First-principles data

ScHf2Si2 in P4/mbm, (100) surface, 3.5 Å film by DFT-HSE06 -> electron work function 3.5 eV
Ga2Sn2Bi in P4/mbm, (100) surface, 12.8 Å film by DFT-HSE06 -> electron work function 4.0 eV
U2W(100) surface in I4/mmm, film 6.8 angstroms in thickness by PBEsol+D3(BJ) -> electron work function 3.6 eV
In2PSb(110) surface in Amm2, film 6.4 angstroms in thickness by DFT-HSE06 -> electron work function 4.3 eV
CsK2Au2(100) surface in Cmc21, film 10.3 angstroms in thickness by DFT-PBEsol -> electron work function 2.1 eV
Sc5SbTe4(001) surface in I4/m, film 8.7 angstroms in thickness by DFT (LDA) -> electron work function 3.7 eV
Pd4Au3Sn2(001) surface in C2/m, film 8.4 angstroms in thickness by DFT-r2SCAN -> electron work function 4.9 eV
Pt3Al2(0001) surface in P63/mmc, film 6.5 angstroms in thickness by HSE12 (remark: doubtful) -> electron work function 4.9 eV